Relaxed structures from a DFT study of Cu on Mg's site in MgZnSe2 (P-4m2)

They can include metastable forms and reference structures, such as a clean host or a free molecule. Learned potentials proposed many of the starting structures, and made any amorphous part.

A periodic cell (CuMg11Se24Zn12, charge -1), relaxed in r2SCAN+rVV10:
48
Lattice="-4.0806 -8.1612 -5.8158 4.0806 -8.1612 5.8158 -8.1612 4.0806 5.8158" pbc="T T T"
Zn -2.098 -10.204 -2.955
Zn -6.07 -6.127 -2.964
Zn -2.101 -6.129 -2.952
Se -2.036 -12.237 -1.537
Se -6.126 -8.162 -1.534
Se -2.045 -8.165 -1.532
Se -6.135 -4.092 -1.532
Se -2.048 -4.088 -1.539
Mg 0.002 -12.292 0.014
Mg -4.069 -12.248 -0.004
Mg -4.087 -8.17 -0.009
Mg -0.008 -8.161 0
Mg -8.216 -4.085 -0.029
Mg -4.087 -4.074 -0.011
Mg -0.01 -4.027 0.011
Se -0.001 -1.945 1.449
Se -0.003 -14.374 1.45
Se -4.086 -10.206 1.533
Se 0.012 -10.211 1.522
Se -8.164 -6.118 1.523
Se -4.076 -6.122 1.522
Se 0.013 -6.109 1.519
Se -8.169 -2.05 1.521
Se -4.081 -2.039 1.526
Zn -6.132 -10.257 2.946
Zn -2.029 -10.208 2.905
Zn 2.052 -6.17 2.949
Zn -6.124 -6.127 2.905
Zn -2.023 -6.126 2.904
Zn -6.128 -2.033 2.902
Zn -1.983 -2.031 2.856
Zn 2.049 -10.151 2.951
Se -6.115 -8.166 4.289
Se -2.019 -8.164 4.297
Se 2.13 -8.16 4.35
Se -6.119 -4.082 4.29
Se -2.032 -4.073 4.277
Se -6.129 0.007 4.284
Se -6.217 -12.239 4.354
Mg -4.073 -8.163 5.82
Mg 0.062 -8.156 5.805
Mg -4.07 -4.08 5.817
Mg -4.086 0.001 5.81
Se -4.078 -6.12 7.34
Se -0.006 -6.118 7.346
Se -4.079 -2.039 7.338
Zn -2.042 -6.059 8.759
Cu -4.084 -4.077 11.622

A periodic cell (CuMg11Se24Zn12, charge +1, atomic moments summing to 1.5 μB), relaxed in r2SCAN+rVV10:
48
Lattice="-4.0806 -8.1612 -5.8158 4.0806 -8.1612 5.8158 -8.1612 4.0806 5.8158" pbc="T T T"
Zn -6.129 -6.147 -2.898
Se -2.048 -12.227 -1.537
Se -6.125 -8.169 -1.518
Se -2.049 -8.163 -1.497
Se -6.174 -4.099 -1.535
Se -2.08 -4.095 -1.542
Mg -4.087 -12.229 -0.003
Mg -4.097 -8.178 0.029
Mg -8.228 -4.094 0.012
Mg -4.121 -4.1 0.001
Se -0.005 -14.423 1.491
Se 0.009 -10.229 1.536
Se -8.168 -6.132 1.529
Se -4.08 -6.13 1.536
Se 0.025 -6.087 1.527
Se -8.169 -2.041 1.51
Se -4.084 -2.045 1.507
Se -0.003 -1.9 1.478
Se -4.089 -10.22 1.564
Zn -6.145 -10.189 2.918
Zn -2.033 -10.21 2.917
Zn -10.197 -6.086 2.903
Zn -6.119 -6.123 2.912
Zn -2.026 -6.118 2.894
Zn -10.191 -2.075 2.905
Zn -6.126 -2.047 2.899
Zn -2.054 -2.014 2.893
Se -6.276 -12.246 4.318
Se -6.097 -8.164 4.303
Se -1.963 -8.157 4.278
Se 2.189 -8.163 4.308
Se -6.123 -4.079 4.282
Se -2.018 -4.063 4.251
Se -6.127 0.004 4.275
Mg -8.151 -8.206 5.796
Mg -4.029 -8.164 5.8
Cu 4.076 -8.155 5.81
Mg 0.072 -8.15 5.838
Mg -8.149 -4.079 5.821
Mg -4.065 -4.069 5.778
Mg -8.176 0.048 5.778
Mg -4.094 0.001 5.809
Se -4.079 -6.111 7.311
Se -4.07 -2.043 7.329
Se -0.006 -6.1 7.353
Zn -6.095 -6.136 8.709
Zn -2.071 -6.123 8.711
Zn -6.088 -2.023 8.712

A periodic cell (CuMg11Se24Zn12, charge +3, atomic moments summing to 1.5 μB), relaxed in r2SCAN+rVV10 with forces of up to 0.11 eV/Å left:
48
Lattice="-4.0806 -8.1612 -5.8158 4.0806 -8.1612 5.8158 -8.1612 4.0806 5.8158" pbc="T T T"
Zn -6.402 -6.226 -2.901
Se -2.16 -12.043 -1.58
Se -6.112 -8.198 -1.557
Se -6.112 -4.178 -1.611
Se -2.017 -8.168 -1.486
Se -2.032 -4.155 -1.458
Mg -8.136 -8.174 -0.004
Mg -4.102 -8.119 0.009
Cu -11.927 -4.364 0.003
Mg -8.119 -4.109 -0.022
Mg -4.149 -4.147 0.01
Mg 0.05 -4.112 0.079
Se -0.663 -14.533 0.895
Se -8.06 -2.017 1.442
Se -0.029 -10.318 1.527
Se -4.064 -10.161 1.528
Se -8.116 -6.125 1.504
Se -4.044 -2.092 1.506
Se -0.025 -1.986 1.531
Se 0.067 -6.169 1.61
Se -4.045 -6.132 1.557
Zn -10.145 -5.99 2.804
Zn -2.073 -10.26 2.925
Zn -6.068 -10.135 2.888
Zn -6.081 -6.101 2.904
Zn -2.015 -6.139 2.93
Zn -6.054 -2.062 2.896
Zn -2.064 -2.091 2.935
Zn -9.603 -2.096 3.219
Se -6.153 -12.188 4.304
Se -1.915 -8.209 4.258
Se -6.053 -8.144 4.295
Se -6.147 -4.076 4.284
Se -2.082 -4.105 4.288
Se -6.125 -0.039 4.321
Se 2.298 -7.521 4.92
Mg -8.197 -8.084 5.581
Mg -3.969 -8.103 5.757
Mg -4.123 -4.033 5.797
Mg -0.087 -4.011 5.825
Mg -8.112 -4.129 5.878
Mg -0.085 -8.137 5.997
Se -4.102 -6.084 7.345
Se -0.234 -6.032 7.387
Se -4.045 -2.034 7.384
Zn -6.118 -6.68 8.387
Zn -6.044 -1.795 8.701
Zn -2.179 -6.157 8.847

A periodic cell (CuMg11Se24Zn12, atomic moments summing to 0.8 μB), relaxed in r2SCAN+rVV10:
48
Lattice="-4.0806 -8.1612 -5.8158 4.0806 -8.1612 5.8158 -8.1612 4.0806 5.8158" pbc="T T T"
Zn -6.121 -6.138 -2.913
Se -2.065 -4.093 -1.557
Se -2.047 -12.231 -1.544
Se -6.13 -8.161 -1.512
Se -2.04 -8.159 -1.499
Se -6.133 -4.091 -1.539
Mg -4.079 -12.238 -0.002
Mg -4.093 -8.174 0.019
Mg -8.197 -4.093 -0.02
Mg -4.097 -4.086 -0.006
Se -0.024 -14.432 1.488
Se -4.092 -10.216 1.549
Se 0.015 -10.236 1.526
Se -8.154 -6.122 1.526
Se -4.08 -6.123 1.529
Se 0.011 -6.077 1.513
Se -8.162 -2.05 1.512
Se -4.085 -2.037 1.512
Se 0.016 -1.891 1.489
Zn -6.136 -10.246 2.942
Zn -2.033 -10.206 2.904
Zn -10.196 -6.09 2.898
Zn -6.119 -6.128 2.914
Zn -2.029 -6.121 2.897
Zn -10.215 -2.077 2.878
Zn -6.125 -2.042 2.9
Zn -2.036 -2.003 2.88
Se -6.207 -12.272 4.35
Se -6.112 -8.177 4.295
Se -2.011 -8.16 4.28
Se 2.114 -8.144 4.337
Se -6.118 -4.081 4.289
Se -2.018 -4.059 4.253
Se -6.127 0.005 4.28
Mg -8.162 -8.226 5.804
Mg -4.057 -8.164 5.808
Mg 0.039 -8.148 5.81
Mg -8.15 -4.08 5.829
Mg -4.061 -4.071 5.793
Mg -4.095 -0.002 5.819
Mg -8.173 0.07 5.788
Se -4.078 -6.112 7.32
Se -0.006 -6.112 7.343
Se -4.074 -2.046 7.34
Zn -6.097 -6.089 8.736
Zn -2.053 -6.1 8.724
Zn -6.108 -2.056 8.728
Cu -4.091 -4.08 11.61

A periodic cell (CuMg11Se24Zn12, charge +2, atomic moments summing to 0.8 μB), relaxed in r2SCAN+rVV10 with forces of up to 0.14 eV/Å left:
48
Lattice="-4.0806 -8.1612 -5.8158 4.0806 -8.1612 5.8158 -8.1612 4.0806 5.8158" pbc="T T T"
Zn -6.366 -6.199 -2.981
Se -2.163 -12.023 -1.59
Se -6.121 -8.163 -1.565
Se -6.107 -4.174 -1.61
Se -2.013 -8.157 -1.486
Se -2.019 -4.137 -1.447
Mg -8.139 -8.168 -0.001
Mg -4.108 -8.119 -0.003
Cu -11.886 -4.414 0.006
Mg -8.129 -4.104 -0.04
Mg -4.145 -4.138 0.009
Mg 0.063 -4.113 0.099
Se -0.588 -14.538 0.921
Se -8.059 -2.019 1.448
Se -0.036 -10.325 1.521
Se -4.079 -10.159 1.521
Se -8.118 -6.112 1.5
Se -4.044 -2.075 1.498
Se -0.038 -2.012 1.545
Se 0.069 -6.181 1.612
Se -4.049 -6.13 1.554
Zn -10.162 -5.977 2.792
Zn -2.086 -10.256 2.925
Zn -6.099 -10.146 2.881
Zn -6.092 -6.112 2.908
Zn -2.012 -6.137 2.927
Zn -6.046 -2.053 2.902
Zn -2.068 -2.072 2.947
Zn -9.611 -2.079 3.222
Se -6.132 -12.187 4.283
Se -1.923 -8.207 4.266
Se -6.077 -8.148 4.302
Se -6.141 -4.077 4.283
Se -2.083 -4.1 4.295
Se -6.127 -0.035 4.319
Se 2.331 -7.588 4.911
Mg -8.233 -8.133 5.602
Mg -3.985 -8.109 5.755
Mg -4.122 -4.03 5.812
Mg -0.07 -4.023 5.825
Mg -8.11 -4.133 5.878
Mg -0.04 -8.112 5.968
Se -4.106 -6.092 7.34
Se -0.246 -6.038 7.377
Se -4.083 -2.025 7.386
Zn -6.124 -6.668 8.389
Zn -6.066 -1.836 8.784
Zn -2.179 -6.136 8.852

A periodic cell (CuMg11Se24Zn12, charge +2, atomic moments summing to 2.2 μB), relaxed in r2SCAN+rVV10:
48
Lattice="-4.0806 -8.1612 -5.8158 4.0806 -8.1612 5.8158 -8.1612 4.0806 5.8158" pbc="T T T"
Zn -6.135 -6.163 -2.908
Se -2.047 -12.218 -1.536
Se -6.116 -8.174 -1.527
Se -2.049 -8.165 -1.501
Se -6.147 -4.115 -1.549
Se -2.072 -4.112 -1.537
Mg -4.081 -12.225 0.006
Mg -4.096 -8.186 0.03
Mg -8.18 -4.096 0.019
Mg -4.111 -4.113 0.003
Cu -0.006 -0.007 -0.005
Se -0.004 -14.414 1.461
Se -8.153 -6.141 1.526
Se -4.072 -6.141 1.548
Se -4.081 -2.057 1.513
Se -8.163 -2.046 1.518
Se 0.008 -1.909 1.462
Se -4.088 -10.223 1.589
Se 0.024 -10.225 1.553
Se 0.037 -6.106 1.553
Zn -6.149 -10.175 2.921
Zn -2.019 -10.213 2.92
Zn -10.168 -6.085 2.905
Zn -6.111 -6.123 2.914
Zn -2.02 -6.127 2.901
Zn -10.187 -2.081 2.895
Zn -6.121 -2.047 2.9
Zn -2.05 -2.015 2.883
Se -2.005 -4.06 4.248
Se -6.092 -8.161 4.311
Se -1.965 -8.164 4.286
Se 2.179 -8.168 4.342
Se -6.12 -4.082 4.283
Se -6.121 -0.008 4.285
Se -6.258 -12.242 4.36
Mg -8.15 -8.18 5.796
Mg -4.023 -8.163 5.809
Mg -8.145 -4.082 5.824
Mg -4.057 -4.073 5.775
Mg -8.168 0.011 5.787
Mg -4.085 -0.011 5.81
Mg 0.053 -8.148 5.857
Se -4.066 -6.107 7.333
Se -4.068 -2.054 7.343
Se -0.015 -6.096 7.364
Zn -6.079 -6.158 8.718
Zn -2.068 -6.136 8.739
Zn -6.077 -2.016 8.73

A periodic cell (CuMg23Se48Zn24, charge -1), relaxed in r2SCAN+rVV10:
96
Lattice="0 8.1612 11.6317 8.1612 -12.2419 0 8.1612 12.2419 0" pbc="T T T"
Mg 8.161 -8.232 0.014
Mg 12.251 -4.071 0.001
Mg 4.067 4.068 0.001
Mg 8.161 4.091 0.002
Mg 12.255 4.071 0
Mg 8.16 8.234 0.013
Se 8.16 -10.3 1.458
Se 8.162 -6.138 1.512
Se 4.077 -2.039 1.529
Se 8.162 -2.043 1.52
Se 12.25 -2.037 1.532
Se 4.076 2.038 1.534
Se 8.161 2.045 1.527
Se 12.247 2.039 1.534
Se 4.081 6.119 1.525
Se 8.163 6.14 1.515
Se 12.242 6.121 1.523
Se 8.163 10.301 1.457
Zn 6.126 -6.126 2.906
Zn 10.197 -6.13 2.909
Zn 6.114 -2.04 2.898
Zn 10.209 -2.041 2.898
Zn 1.978 2.025 2.867
Zn 6.113 2.037 2.903
Zn 10.208 2.039 2.905
Zn 14.343 2.033 2.867
Zn 6.126 6.128 2.908
Zn 10.199 6.129 2.908
Zn 6.185 10.216 2.869
Zn 10.142 10.215 2.864
Se 6.123 -4.081 4.287
Se 10.199 -4.082 4.288
Se 2.046 -0.001 4.294
Se 6.122 -0.002 4.29
Se 10.198 -0.002 4.289
Se 14.276 0.003 4.292
Se 2.039 4.069 4.284
Se 6.12 4.081 4.29
Se 10.202 4.083 4.29
Se 14.284 4.077 4.285
Se 6.122 8.17 4.287
Se 10.205 8.172 4.285
Mg 8.161 -8.153 5.815
Mg 8.16 -4.082 5.828
Mg 4.072 -0.006 5.813
Mg 8.159 -0.01 5.818
Mg 12.248 -0.006 5.811
Mg 4.07 4.085 5.815
Mg 8.16 4.083 5.816
Mg 12.251 4.084 5.815
Mg 4.085 8.166 5.817
Mg 8.163 8.165 5.81
Mg 12.239 8.165 5.82
Mg 8.161 12.242 5.803
Se 8.16 -6.128 7.338
Se 8.164 -2.035 7.337
Se 4.081 2.04 7.34
Se 8.162 2.04 7.335
Se 12.242 2.038 7.339
Se 4.074 6.122 7.342
Se 8.166 6.125 7.346
Se 12.251 6.12 7.343
Se 4.076 10.203 7.346
Se 8.165 10.202 7.348
Se 12.25 10.204 7.347
Se 8.16 14.28 7.339
Zn 6.122 2.03 8.724
Zn 10.202 2.031 8.724
Zn 6.115 6.127 8.721
Zn 10.214 6.126 8.727
Zn 6.116 10.193 8.724
Zn 10.212 10.196 8.729
Zn 6.122 14.288 8.727
Zn 10.2 14.292 8.726
Zn 6.136 -2.102 8.76
Zn 10.191 -2.101 8.76
Zn 2.03 6.186 8.759
Zn 14.295 6.185 8.763
Se 6.124 -0.007 10.095
Se 10.199 -0.005 10.096
Se 2.038 4.088 10.095
Se 6.117 4.08 10.102
Se 10.203 4.077 10.106
Se 14.283 4.088 10.096
Se 6.108 8.159 10.122
Se 10.217 8.16 10.123
Se 6.118 12.239 10.108
Se 10.205 12.245 10.109
Se 1.945 8.162 10.17
Se 14.383 8.164 10.175
Mg 4.068 4.091 11.629
Mg 8.158 4.071 11.63
Cu 0.005 8.164 11.629
Mg 4.011 8.162 11.616
Mg 8.163 8.164 11.629
Mg 12.315 8.163 11.618

A periodic cell (CuMg23Se48Zn24, charge +1, atomic moments summing to 1.5 μB), relaxed in r2SCAN+rVV10:
96
Lattice="0 8.1612 11.6317 8.1612 -12.2419 0 8.1612 12.2419 0" pbc="T T T"
Mg 8.159 -4.107 0.003
Mg 12.237 -4.077 0.002
Mg 8.163 0.008 0.001
Mg 12.299 0.005 0.025
Mg 4.085 4.085 0.002
Mg 8.164 4.117 0.008
Mg 12.243 4.084 0.007
Se 8.126 -10.351 1.491
Se 8.162 -6.179 1.513
Se 4.061 -2.032 1.515
Se 8.159 -2.049 1.514
Se 12.248 -2.039 1.53
Se 4.067 2.036 1.521
Se 12.248 2.045 1.535
Se 8.162 2.062 1.526
Se 4.085 6.125 1.524
Se 12.243 6.126 1.526
Se 8.162 6.191 1.518
Se 8.118 10.349 1.491
Zn 6.123 -6.127 2.894
Zn 10.202 -6.124 2.89
Zn 6.12 -2.033 2.89
Zn 10.196 -2.035 2.896
Zn 2.036 2.001 2.89
Zn 6.121 2.045 2.904
Zn 10.2 2.049 2.91
Zn 14.27 2.008 2.925
Zn 6.123 6.136 2.899
Zn 10.202 6.132 2.895
Zn 6.106 10.232 2.92
Zn 10.191 10.238 2.885
Se 6.115 -4.08 4.267
Se 10.21 -4.084 4.27
Se 2.037 -0.007 4.312
Se 6.114 -0.001 4.282
Se 10.209 0.002 4.284
Se 14.274 -0.003 4.333
Se 2.024 4.058 4.254
Se 6.12 4.094 4.282
Se 10.209 4.1 4.293
Se 14.289 4.069 4.276
Se 6.132 8.179 4.281
Se 10.18 8.191 4.264
Mg 8.164 -4.074 5.785
Mg 4.101 -0.006 5.844
Mg 8.165 0.018 5.798
Mg 12.222 0 5.843
Mg 4.072 4.08 5.805
Mg 8.161 4.094 5.819
Mg 12.252 4.09 5.826
Mg 4.083 8.173 5.806
Mg 8.158 8.172 5.829
Mg 12.241 8.176 5.799
Mg 8.162 16.309 5.806
Mg 8.157 12.236 5.853
Se 8.171 -6.112 7.324
Se 8.173 -2.038 7.326
Se 8.162 2.043 7.343
Se 4.082 6.133 7.337
Se 4.08 2.048 7.35
Se 12.241 2.05 7.356
Se 8.168 6.13 7.358
Se 12.269 6.152 7.37
Se 4.082 10.193 7.361
Se 8.171 10.196 7.376
Se 12.276 10.179 7.388
Se 8.165 14.293 7.356
Zn 6.179 -2.034 8.745
Zn 10.199 -2.041 8.721
Zn 6.125 2.045 8.724
Zn 10.198 2.041 8.727
Zn 2.04 6.131 8.707
Zn 6.12 6.124 8.735
Zn 10.207 6.126 8.743
Zn 14.327 6.122 8.735
Zn 6.12 10.2 8.748
Zn 6.122 14.282 8.728
Zn 10.203 14.289 8.734
Zn 10.212 10.201 8.754
Se 6.126 -0.004 10.112
Se 10.206 -0.015 10.107
Se 2.043 4.108 10.104
Se 6.122 4.079 10.108
Se 10.2 4.077 10.111
Se 14.281 4.095 10.109
Se 1.921 8.166 10.125
Se 6.094 8.16 10.125
Se 10.243 8.16 10.133
Se 6.125 12.251 10.115
Se 10.206 12.252 10.116
Se 14.429 8.164 10.19
Mg 8.167 -0.074 11.622
Mg 4.082 4.082 11.629
Cu 0.062 8.158 11.627
Mg 4.027 8.165 11.625
Mg 8.164 16.403 11.615

A periodic cell (CuMg23Se48Zn24, atomic moments summing to 0.8 μB), relaxed in r2SCAN+rVV10:
96
Lattice="0 8.1612 11.6317 8.1612 -12.2419 0 8.1612 12.2419 0" pbc="T T T"
Mg 8.156 -4.109 0.005
Cu 16.318 0.001 0.004
Mg 8.159 4.117 0.005
Se 8.143 -10.353 1.499
Se 8.158 -6.189 1.512
Se 8.162 -2.052 1.521
Se 4.081 -2.038 1.526
Se 12.249 -2.029 1.52
Se 4.073 2.031 1.521
Se 12.238 2.04 1.528
Se 8.16 2.06 1.522
Se 4.078 6.123 1.514
Se 12.241 6.124 1.516
Se 8.159 6.195 1.512
Se 8.17 10.354 1.499
Zn 6.118 -6.124 2.898
Zn 10.2 -6.13 2.895
Zn 6.12 -2.04 2.902
Zn 10.206 -2.041 2.898
Zn 2.023 1.996 2.883
Zn 6.115 2.041 2.901
Zn 10.2 2.045 2.909
Zn 14.28 2.01 2.902
Zn 6.119 6.136 2.894
Zn 10.201 6.136 2.894
Zn 6.133 10.241 2.885
Zn 10.199 10.232 2.892
Se 6.122 -4.083 4.282
Se 10.199 -4.087 4.278
Se 2.048 -0.005 4.312
Se 6.122 0.001 4.288
Se 10.198 -0.002 4.287
Se 14.265 -0.002 4.318
Se 2.021 4.056 4.256
Se 6.119 4.092 4.278
Se 10.198 4.096 4.285
Se 14.292 4.067 4.268
Se 6.135 8.185 4.263
Se 10.188 8.181 4.269
Mg 8.16 -8.163 5.812
Mg 8.161 -4.08 5.813
Mg 4.091 -0.002 5.83
Mg 8.16 -0.004 5.817
Mg 12.222 -0.01 5.837
Mg 4.066 4.083 5.801
Mg 8.156 4.084 5.816
Mg 12.247 4.087 5.812
Mg 4.087 8.169 5.802
Mg 8.159 8.173 5.813
Mg 12.234 8.168 5.806
Mg 8.158 12.241 5.827
Se 8.163 -6.12 7.34
Se 8.155 -2.044 7.341
Se 4.081 2.049 7.343
Se 8.161 2.039 7.342
Se 12.237 2.044 7.346
Se 4.075 6.129 7.332
Se 8.163 6.128 7.338
Se 12.251 6.132 7.345
Se 8.158 14.287 7.347
Se 4.069 10.186 7.361
Se 8.16 10.202 7.352
Se 12.248 10.196 7.351
Zn 6.128 -2.072 8.742
Zn 10.18 -2.089 8.746
Zn 6.122 2.039 8.725
Zn 10.197 2.03 8.731
Zn 6.118 6.123 8.717
Zn 10.205 6.125 8.725
Zn 2.034 6.157 8.735
Zn 14.298 6.169 8.743
Zn 6.117 10.196 8.732
Zn 10.205 10.198 8.731
Zn 6.119 14.293 8.729
Zn 10.2 14.287 8.726
Se 6.116 -0.01 10.098
Se 10.197 -0.024 10.104
Se 2.04 4.095 10.096
Se 6.119 4.081 10.104
Se 10.194 4.077 10.105
Se 14.281 4.106 10.104
Se 6.105 8.156 10.114
Se 10.214 8.16 10.116
Se 6.119 12.248 10.106
Se 10.199 12.246 10.107
Se 1.942 8.15 10.169
Se 14.376 8.174 10.171
Mg 8.153 -0.093 11.618
Mg 4.074 4.088 11.628
Mg 12.237 4.091 11.628
Mg 4.031 8.153 11.616
Mg 8.159 8.164 11.63
Mg 12.288 8.171 11.618
Mg 4.076 12.234 11.63
Mg 12.241 12.239 11.63
Mg 8.163 16.422 11.615

A periodic cell (CuMg11Se24Zn12, charge +1, net moment 2 μB), relaxed in HSE06:
48
Lattice="-4.0806 -8.1612 -5.8158 4.0806 -8.1612 5.8158 -8.1612 4.0806 5.8158" pbc="T T T"
Zn -6.145 -6.149 -2.887
Se -2.048 -12.232 -1.528
Se -6.123 -8.167 -1.504
Se -2.043 -8.164 -1.484
Se -6.182 -4.1 -1.521
Se -2.08 -4.092 -1.536
Mg -4.086 -12.226 0
Mg -4.093 -8.178 0.032
Mg -8.239 -4.092 0.016
Mg -4.123 -4.099 0.001
Se -0.006 -14.434 1.509
Se 0.008 -10.239 1.53
Se -8.168 -6.129 1.522
Se -4.079 -6.128 1.529
Se 0.025 -6.079 1.516
Se -8.171 -2.04 1.504
Se -4.084 -2.044 1.501
Se -0.001 -1.888 1.496
Se -4.087 -10.219 1.561
Zn -6.151 -10.177 2.904
Zn -2.032 -10.207 2.925
Zn -10.182 -6.085 2.918
Zn -6.119 -6.118 2.912
Zn -2.027 -6.117 2.895
Zn -10.179 -2.076 2.918
Zn -6.127 -2.046 2.897
Zn -2.067 -2.011 2.906
Se -6.292 -12.251 4.301
Se -6.1 -8.164 4.305
Se -1.95 -8.154 4.29
Se 2.206 -8.162 4.292
Se -6.126 -4.076 4.289
Se -2.016 -4.063 4.261
Se -6.133 0.002 4.282
Mg -8.15 -8.214 5.794
Mg -4.026 -8.169 5.79
Mg 0.084 -8.151 5.841
Cu 4.074 -8.152 5.811
Mg -8.145 -4.081 5.827
Mg -4.068 -4.071 5.775
Mg -4.098 0.006 5.806
Mg -8.177 0.055 5.776
Se -4.076 -6.119 7.292
Se -0.008 -6.101 7.342
Se -4.071 -2.038 7.308
Zn -6.087 -6.15 8.693
Zn -2.075 -6.143 8.698
Zn -6.083 -2.011 8.696

A periodic cell (CuMg11Se24Zn12, net moment 1 μB), relaxed in HSE06:
48
Lattice="-4.0806 -8.1612 -5.8158 4.0806 -8.1612 5.8158 -8.1612 4.0806 5.8158" pbc="T T T"
Zn -6.136 -6.141 -2.912
Se -2.056 -4.085 -1.551
Se -2.043 -12.231 -1.536
Se -6.133 -8.161 -1.501
Se -2.035 -8.16 -1.493
Se -6.129 -4.095 -1.531
Mg -4.076 -12.235 -0.005
Mg -4.088 -8.174 0.019
Mg -8.196 -4.095 -0.021
Mg -4.087 -4.085 -0.007
Se -0.026 -14.427 1.494
Se -4.09 -10.215 1.542
Se 0.01 -10.236 1.511
Se -8.154 -6.12 1.522
Se -4.081 -6.122 1.524
Se 0.011 -6.075 1.499
Se -8.167 -2.052 1.506
Se -4.081 -2.035 1.508
Se 0.028 -1.894 1.481
Zn -6.139 -10.247 2.937
Zn -2.031 -10.206 2.904
Zn -10.188 -6.093 2.906
Zn -6.12 -6.132 2.918
Zn -2.026 -6.115 2.895
Zn -10.21 -2.073 2.89
Zn -6.127 -2.044 2.901
Zn -2.03 -1.999 2.88
Se -6.204 -12.275 4.346
Se -6.118 -8.183 4.302
Se -2.017 -8.156 4.286
Se 2.114 -8.14 4.325
Se -6.119 -4.083 4.295
Se -2.021 -4.054 4.262
Se -6.127 0.002 4.286
Mg -8.165 -8.227 5.808
Mg -4.065 -8.164 5.809
Mg 0.041 -8.152 5.801
Cu 4.069 -8.157 5.81
Mg -8.148 -4.079 5.833
Mg -4.063 -4.073 5.795
Mg -4.1 -0.002 5.825
Mg -8.172 0.069 5.788
Se -4.076 -6.114 7.319
Se -0.011 -6.116 7.328
Se -4.078 -2.047 7.333
Zn -6.104 -6.09 8.728
Zn -2.048 -6.105 8.723
Zn -6.114 -2.048 8.721

A periodic cell (CuMg11Se24Zn12, charge -1), relaxed in HSE06:
48
Lattice="-4.0806 -8.1612 -5.8158 4.0806 -8.1612 5.8158 -8.1612 4.0806 5.8158" pbc="T T T"
Zn -6.069 -6.122 -2.955
Zn -2.096 -10.204 -2.948
Zn -2.1 -6.123 -2.947
Se -2.032 -12.241 -1.532
Se -6.125 -8.16 -1.529
Se -2.042 -8.162 -1.529
Se -6.133 -4.088 -1.52
Se -2.042 -4.082 -1.533
Mg 0.001 -12.29 0.016
Mg -4.065 -12.249 -0.004
Mg -4.083 -8.168 -0.011
Mg -0.009 -8.163 -0.001
Mg -8.215 -4.083 -0.029
Mg -4.081 -4.075 -0.012
Mg -0.01 -4.03 0.014
Se -0.002 -14.361 1.458
Se -4.083 -10.204 1.522
Se 0.007 -10.211 1.512
Se -8.168 -6.118 1.516
Se -4.078 -6.122 1.518
Se 0.011 -6.112 1.508
Se -8.169 -2.049 1.519
Se -4.077 -2.039 1.519
Se 0.001 -1.959 1.456
Zn -6.126 -10.257 2.943
Zn -2.03 -10.209 2.903
Zn 2.042 -10.152 2.944
Zn 2.045 -6.171 2.945
Zn -6.128 -6.128 2.905
Zn -2.022 -6.124 2.903
Zn -6.125 -2.03 2.9
Zn -1.983 -2.033 2.863
Se -6.205 -12.243 4.347
Se -6.117 -8.168 4.294
Se -2.024 -8.164 4.3
Se 2.118 -8.162 4.344
Se -6.12 -4.079 4.294
Se -2.034 -4.076 4.288
Se -6.131 0.007 4.292
Mg -4.075 -8.165 5.82
Mg 0.059 -8.157 5.801
Mg -4.073 -4.079 5.819
Mg -4.086 0.002 5.809
Se -4.081 -6.122 7.335
Se -0.001 -6.121 7.34
Se -4.08 -2.036 7.335
Zn -2.041 -6.065 8.753
Cu -4.085 -4.078 11.623

A periodic cell (CuMg11Se24Zn12, charge +3, net moment 2 μB), relaxed in HSE06:
48
Lattice="-4.0806 -8.1612 -5.8158 4.0806 -8.1612 5.8158 -8.1612 4.0806 5.8158" pbc="T T T"
Zn -6.427 -6.232 -2.848
Se -2.164 -12.064 -1.567
Se -6.111 -4.172 -1.594
Se -6.112 -8.208 -1.53
Se -2.018 -8.172 -1.473
Se -2.032 -4.142 -1.446
Mg -8.146 -8.169 0
Mg -4.093 -8.118 0.016
Cu -11.896 -4.406 0.003
Mg -4.146 -4.154 0.017
Mg -8.122 -4.103 -0.01
Se -0.671 -14.556 0.868
Se -8.065 -2.009 1.44
Se -0.036 -10.322 1.507
Se -4.056 -10.16 1.52
Se -8.118 -6.123 1.498
Se -4.051 -2.101 1.501
Se -0.039 -1.991 1.549
Se 0.058 -6.169 1.59
Se -4.043 -6.133 1.555
Zn -10.136 -5.992 2.817
Zn -2.071 -10.253 2.931
Zn -6.07 -10.116 2.869
Zn -6.082 -6.101 2.906
Zn -2.016 -6.137 2.932
Zn -6.057 -2.058 2.903
Zn -2.093 -2.096 2.954
Zn -9.597 -2.09 3.238
Se -6.149 -12.176 4.293
Se -1.912 -8.204 4.269
Se -6.046 -8.143 4.298
Se -6.153 -4.076 4.284
Se -2.085 -4.11 4.304
Se -6.125 -0.034 4.326
Se 2.312 -7.498 4.937
Mg -8.187 -8.069 5.558
Mg -3.969 -8.1 5.757
Mg -4.134 -4.042 5.789
Mg -0.093 -4.006 5.829
Mg -8.11 -4.13 5.87
Mg -8.109 -0.025 5.888
Mg -0.101 -8.149 6.014
Se -4.091 -6.084 7.331
Se -0.206 -6.034 7.371
Se -4.038 -2.039 7.355
Zn -6.116 -6.701 8.36
Zn -6.04 -1.759 8.64
Zn -2.169 -6.158 8.837
